Crystal, Symmetry, Case, Method, Remark, WF [eV], measured
Al2NP, R-3m, "(10-10) surface, 3.6 Å film", PBEsol, -, 4.55, -
Co₂NiSi₆, "P-3m1, No. 164", "(10-10)-oriented surface, film thickness 9.8 Å", LDA, -, 5.00, -
TaS2, -, sheet, PBE, -, 5.92, -
Pb₆S₃Se₂Te, "C2/m, No. 12", "(100)-oriented surface, film thickness 6.4 Å", PBE, doubtful, 4.17, -
nickel disilicide, "Fm-3m, No. 225", "(111)-oriented surface, film thickness 12.4 Å", LDA, -, 4.65, NiSi2 (Fm-3m): work function = 5.03 eV
MgBC, "P-6m2, No. 187", "(11-20)-oriented surface, film thickness 7.1 Å", PBE+D3(BJ), -, 3.39, -
Fe₆Co₅Ni, "Cmmm, No. 65", "(010)-oriented surface, film thickness 5.9 Å", r2SCAN, -, 4.90, -
Nb₅Te₄, "I4/m, No. 87", "(001)-oriented surface, film thickness 5.5 Å", LDA, -, 4.09, -